Calculated properties

Within r²SCAN+rVV10 on rescaled rev-vdW-DF2 geometries, fluorine interstitial in the subsurface region of Pt(111) (the most weakly bound atom of an adsorbed layer of 4.2 F atoms/nm² (2 per cell), with the others left on the surface, most stable site up to 2.15 Å deep) (remark: the same calculation in rev-vdW-DF2 missed its lab check on pure metals; metastable, as a structure with a displaced host atom lies lower) is found to have an E − E(F on surface) of 2.65 eV.
Within r²SCAN+rVV10 on rescaled rev-vdW-DF2 geometries, interstitial F in the subsurface region of the Si-terminated h-MoSi₂(101̄1) surface (the most weakly bound atom of an adsorbed layer of 9.8 F atoms/nm² (7 per cell), with the others left on the surface, most stable site up to 2.15 Å deep) (remark: the same calculation in rev-vdW-DF2 missed its lab check on pure metals; a whole plane shifted sideways, so it may depend on the slab's size; reference state: metastable, as a structure with a displaced host atom lies lower) is found to have an E − E(F on surface) of 4.18 eV.
subsurface interstitial F under the stepped Mo(321) surface (the most weakly bound atom of an adsorbed layer of 10.8 F atoms/nm² (6 per cell), with the others left on the surface, most stable site 2.15 to 4.3 Å deep) was studied in RPBE on rescaled rev-vdW-DF2 geometries (remark: the same calculation in rev-vdW-DF2 missed its lab check on pure metals), where its E − E(F on surface) equals 5.25 eV.
Within BEEF-vdW on rescaled rev-vdW-DF2 geometries, fluorine interstitial in the subsurface region of W(110) (the most weakly bound atom of an adsorbed layer of 10.5 F atoms/nm² (6 per cell), with the others left on the surface, most stable site 2.15 to 4.3 Å deep) (remark: the same calculation in rev-vdW-DF2 missed its lab check on pure metals) is found to have an E − E(F on surface) of 6.31 eV.